Computed values

- ordered TiMnIrGa<sub>0.5</sub>Al<sub>0.5</sub> in P-4m2, No. 115: DFT (LDA) lowest optical phonon frequency at Γ (imaginary shown as negative) 112.2 cm⁻¹